Simulation summary

With r²SCAN+rVV10, we obtain for the reaction [CH3S]* + Ru(tmm)(CO)3 → [CH3S]Ru(tmm)(CO)2* + CO (Ru(tmm)(CO)3 = tricarbonyl(trimethylenemethane)ruthenium) at a full inhibitor layer of methanethiol (bound by MeSH → CH3S* + ½ H2; 6.2 per nm²), less one molecule per cell, on clean TiN(100) surface (1.78 nm² supercell) (remark: an unconfirmed saddle) a transition-state Bader charge of the reacting S atom of -0.46 e, a transition-state Bader charge of the reacting Ru atom of 0.84 e and a transition-state Bader charge of the reacting C atom of 1.04 e.